Simulation summary

[r2SCAN+rVV10] (101) surface of α-cristobalite SiO2 with 4.9 Q³ silanols/nm², band of the rock of CH3 bonded to Si (the highest in wavenumber of 3 such; 3 modes per cell) at the reacting site before the step O-SiMe3* + SiH2Cl2 → O-SiH2Cl* + SiMe3Cl (earlier: SiMe3(NMe2) binds at O-H and loses NMe2 as HNMe2), slab model with a cell area of 1.6 nm²: contribution of the assigned motion to the band = 71 %
[TASK on r2SCAN geometries] Pb-substituted ZnO (P63mc, Zn-site dopant fraction 2.78%, dopant concentration 1.2×10²¹ cm⁻³), neutral dopants arranged periodically, fixed undoped r2SCAN cell, without spin-orbit interaction (remark: not checked against measurements): host-core-aligned shift of the valence band maximum (VBM) with doping = 0.020 eV, VBM spectral weight = 93 %, Pb share of the VB edge = 0.1 %
[r2SCAN on HSE06 geometries] hafnium(IV) silicate (HfSiO4) (No. 141), nitrogen-on-oxygen substitution next to a boron-on-silicon substitution, charge -1, spin 1/2, about Cs symmetry, nucleus: O with 1 Si at 1.62 Å and 2 Hf at 2.11 to 2.25 Å, 2.88 Å from the atom with the most spin, mean of 2 alike: Voronoi spin population of the atom = 0.018 electrons
[r2SCAN+rVV10 on r2SCAN geometries] ruthenium monoaluminide (RuAl) (No. 221), brittle cleavage along a (110) sheet of Al solutes occupying Ru lattice sites, areal density 1.99 Al nm⁻² (1 in every 4 primitive cells of the plane), uncharged cell, interlayer spacing at the cut 2.11 Å, Ru and Al exposed on both surfaces (remark: not checked against measurements; r2SCAN probably overstates the clean faces' magnetism): segregation energy per Al atom from the bulk to the relaxed fracture surface (negative for an embrittler) = -1.08 eV, change in relaxed work of separation ΔW_sep/W_sep,0 relative to the pure crystal = -6.3 %, relaxed work of separation W_sep (both surfaces combined) = 5.09 J m⁻²
[B3LYP-D4/C-PCM] the first transition state in the aqueous cleavage of the Si-O bond of Si(OH)3-OAs(OH)2 (a cluster model of arsenic-doped oxide) by HF2⁻ with NH4⁺, 3 further explicit waters, etchant at 1 mol/L, its parts already together, associative path; at this point: Si-F forms: Si-O bond distance (bond to the leaving group) = 1.646 Å, magnitude of the imaginary wavenumber = 163 cm-1, Si···F distance for the bond being formed = 2.188 Å, angle of the bond being formed to the leaving-group bond = 82 °
[r2SCAN+rVV10] otherwise clean InP(111)A-2×2, reaction AsH3(g) + CH3* → AsH2* + CH4(g) (exchange with a surface group; the molecule's H atom bonds to the surface group's C atom, and the rest of the molecule stays on the surface) at a surface In atom, a neighbouring P bears H, 1.80 nm² cell: ΔZPE‡ (transition state minus adsorbed state) = -0.06 eV, zero-point energy correction to the transition-state energy relative to the separated reactants = -0.02 eV, ZPE contribution to the adsorption energy of the precursor state before reaction = 0.04 eV, zero-point vibrational energy (ZPVE) correction to the reaction energy between separated reactants and separated products = 0.08 eV
[PBE0-D3(BJ)/SMD//B3LYP-D4] Ge(OH)3-OH(aq) hydrolysis via Ge–O scission, +3 explicit H2O, pure H2O, associative (remark: this method missed its lab check): complexation free energy at 25 °C (reactant complex minus separated reactants) = 9.8 kJ/mol, Gibbs energy of activation Δ‡G for TS1 measured from the isolated reactants (formation of the Ge-O bond, 25 °C) = 35.7 kJ/mol, Gibbs free energy at 25 °C of adduct intermediate Int1 referenced to the infinitely separated reactants = 34.7 kJ/mol, Gibbs free energy change from the separated reactants to the second intermediate, an adduct, at 25 °C = 57.2 kJ/mol, G_rel of the 3rd intermediate (adduct, T = 25 °C, zero at isolated reactants) = 34.4 kJ/mol, product-complex free energy at 25 °C, referenced to the free reactants = 9.0 kJ/mol
[rev-vdW-DF2] bare TiO2(110) in the rutile structure, ordered monolayer of C6H6O (R-OH → RO* + H*, R = phenyl, H* on a surface anion) (remark: this kind of calculation missed its lab check; sensitive to the slab's thickness; at one density or more, not every molecule is bonded to the surface; at one density or more, protons moved, so the layer isn't quite the equation's product): energetically most favorable coverage on a per-molecule basis (out of 2.61, 3.49 and 5.23) = 2.61 molecules/nm²